First-principles data

crystal & symmetry & system & method & median speed (heat carriers along the best direction) [km/s] & median lifetime (heat carriers along the best direction) [ps] \\
\hline
Tl2Sc2TeS6 & C2/m, No. 12 & temp. 300 K & r²SCAN+rVV10 & 1.3 & 2.4 \\